With r²SCAN on r²SCAN+rVV10 geometries, we obtain for a surface Si atom (bonded to 3 O, and to Cl of the adsorbate; 1.5 Å below the adsorbate-free surface's top heavy atom) beside reacted Si2Cl6 (split into Cl5Si2 (on O) and Cl (on Si)) on dried amorphous SiO2, with strained, exposed Si and 1.4 free OH per nm² (coverage 0.69 per nm²) (remark: one small patch, and a learned potential made the glass; the surface is metastable, as it has a lower form; other products may be lower) a ground-state Bader charge of Si of 3.17 e and a Bader atomic charge q(Si) in the core-hole final state, hole charge counted of 3.25 e.